With TM, we obtain for Al₃Ga₂N₃As₂ in Imm2 a mean atomic volume of 14.7 Å3/atom.
With r²SCAN+D4, we obtain for GaBiO₃ in Pcca (+2.4% uniaxial deformation along [001], cell otherwise fixed) an E(ε) − E(0) of 2.669 meV per atom and a uniaxial stress (+ tensile, − compressive) of 2.547 GPa.